Simulation summary

A Cl atom (bonded to Zr, and to 2 Hf of the surface) of intact adsorbed ZrCl4 on bare monoclinic-phase HfO2 (001) substrate (at a coverage of 0.95/nm²) was studied in HSE06 ΔSCF on r2SCAN+rVV10 geometries (remark: not checked against measurements; the surface is metastable, as it has a lower form; partly dissociated, with a bond stretched by over 18%; a bond of the surface opens), where its chemical shift ΔEb of the chlorine 2p3/2 binding energy relative to chlorine bonded to zirconium in ZrCl4 vapour equals -0.97 eV.